Calculated properties

When a surface Hf atom (bonded to 6 O, and to Cl of the adsorbate; 2.0 Å below the adsorbate-free surface's top heavy atom; one of 3 alike) beside the adsorbed product of the step O-H* + MoOCl4 → O-MoOCl3* + HCl on hydroxylated monoclinic HfO2(-111), with 2.3 terminal OH and 2.3 bridging OH per nm² (coverage 0.76 per nm²) is calculated with PBEsol ΔSCF on r2SCAN+rVV10 geometries (remark: its lab check passed, but had no case like this; its calibration, in a metal, may not carry over; the product may have lower forms; less sure for a transition metal in a compound), the hafnium 4f7/2 ionisation energy referred to the adsorbate-free surface's vacuum level after calibration against a single measured line is 21.17 eV.